Simulation summary

At the rev-vdW-DF2//r2SCAN+rVV10 level, the etch step (*Si)2SiCl2 + H2O(g) → (*Si)SiCl2(OH) + *SiH (H2O breaking the Si-Si back bond; once the site has reacted with 1 Cl2) on chlorine-passivated Si(100)-2×1 surface with one chlorine atom on each dimer atom (1.18 nm² supercell) (remark: r2SCAN+rVV10 missed its lab check on barriers; includes the strain of a crowded layer) shows an activation barrier relative to the adsorbed reactants of 0.24 eV, a ΔE_TS vs. isolated reactants of 0.10 eV, a reverse barrier height of 1.48 eV and a largest energy rise from any state to a later one on the reaction profile (overall barrier) of 0.24 eV.